Simulation summary

When BaRhRuO₆ (space group #149) is calculated with r2SCAN meta-GGA, the bulk/shear modulus ratio is 2.71, the longitudinal acoustic velocity is 5.14 km/s, the transverse sound velocity is 2.56 km/s, the mean sound speed is 2.87 km/s, the Debye temp. is 348 K and the κ_ph,min is 0.95 W/m-K.

We ran r²SCAN+rVV10 on YHAt2 (space group P63/mmc) and found that its shortest Y–H distance is 2.34 Å and its shortest Y–At distance is 3.21 Å.

When ZnRhF₆ (space group #148) is calculated with r2SCAN meta-GGA, the hydrostatic pressure coefficient of the energy gap is -21.1 meV/GPa, the theoretical volumetric deformation potential of the energy gap is 0.71 eV, the theoretical direct-gap volume deformation potential a_V is 1.02 eV, the logarithmic derivative of the magnetic moment with respect to volume is 0.04 and the hydrostatic bulk modulus is 33.7 GPa.

When Ag₂UV₂Se₆ (space group #12) is calculated with r2SCAN meta-GGA, the shortest V–Se distance is 2.54 Å, the shortest Ag–Se distance is 2.59 Å and the shortest U–Se distance is 2.78 Å.